Calculated properties

We ran DFT-HSE06 on Bi 4f7/2 core electrons in Bi1 Ca2 F1 (space group P2₁/c, No. 14) and found that its BE relative to the VBM is 154.54 eV. We ran DFT-r2SCAN on Ba3 Ca1 O6 Sr2 (space group C2/m, No. 12) (remark: without LO-TO splitting) and found that its highest Γ-point phonon frequency is 420 cm-1. Experimentally, ZrSiO4 (zircon, I41/amd) has a thermal conductivity of 0.0401 W/(cm K) (single crystal, in the basal plane, 318.7 K, natural crystal with some impurity) and a thermal conductivity of 4.8 W/(m K) (along c, 298 K). We ran DFT-r2SCAN on reidite (zirconium(IV) silicate) (space group I4₁/a, No. 88) (300 K) and found that its κL,a is 18 W/(m·K), its phonon thermal conductivity along b is 18 W/(m·K) and its κL along c is 12 W/(m·K). We ran DFT-r2SCAN on Eu1 Hf1 S3 (space group Pnma, No. 62) and found that its rms atomic displacement of europium per Cartesian direction at 298 K is 0.107 Å, its rms atomic displacement of hafnium per Cartesian direction at 298 K is 0.080 Å and its rms atomic displacement of sulfur per Cartesian direction at 298 K is 0.094 Å. We ran DFT-r2SCAN on Co1 Cu1 Ge1 S4 (space group Imma, No. 74) (300 K) and found that its phonon frequency below which 50% of the heat is carried is 56 cm-1 and its phonon frequency below which 90% of the heat is carried is 142 cm-1. We ran r²SCAN+U on Zn2MnTeO6 (space group C2/c) and found that its Zn phonon band center is 187 cm-1, its Mn phonon band center is 194 cm-1, its Te phonon band center is 256 cm-1 and its O phonon band center is 457 cm-1. When H12 K2 N6 Sn1 (space group R3̄, No. 148) is calculated with DFT-r2SCAN, the static relative permittivity is 5. When holes in Ag2HgSnSe2S2 (space group Fmm2) is calculated with r²SCAN + SOC (remark: The undoped crystal's own electrons and holes change the coefficient by 10 μV/K or more up to 10¹⁹ per cm³ at 300 K, up to 10²⁰ at 600 K and up to 10²⁰ at 900 K, and the second set's often at heavier doping and lower temperature too. Those values, of which some even have their sign reversed, hang on the gap, and on giving electrons and holes the same relaxation time. r2SCAN usually makes a gap too narrow. HSE06 gives these bands a gap of 0.59 eV), the (PF/τ)_max (300 K, abs(S) ≥ 100 μV/K) is 12 ×10¹⁰ W/(m K² s).